Computed values

trigonal NbVO$_4$F$_2$ in P3$_2$21, No. 154 / r²SCAN+rVV10 / atomic volume: 12.5 Å^3/atom
HfZr2N4 in Pnma / DFT (r2SCAN) / formation energy per atom: -1.80 eV atom⁻¹
tetragonal TiMoCo$_2$Ge$_2$ in P$\bar{4}$2c, No. 112 / r²SCAN+rVV10 / atomic volume: 14.4 Å^3/atom
orthorhombic ZnIn$_2$SnO$_6$ in Ibca, No. 73 / r²SCAN+rVV10 / atomic volume: 12.2 Å^3/atom
rhombohedral Ir$_3$B (0001) surface in R$\bar{3}$c, No. 167 / DFT (r2SCAN) / γ$_{surf}$: 2.02 J/m2
orthorhombic V$_3$Pd$_5$Cu in Imm2, No. 44 / DFT (r2SCAN) / formation energy per atom: -0.27 eV atom⁻¹
hexagonal nickel selenide / r²SCAN+rVV10 / magnetic moment per atom: 0.00 μB/atom
CdTi2Se4 in C2/m / DFT (r2SCAN) / D$_{calc}$: 5.64 g/cm³ / energy above the lowest-energy combination of other phases: 48 meV per atom / cohesive energy: 4.08 eV atom⁻¹ / density of states at the Fermi level: 0.24 per eV per atom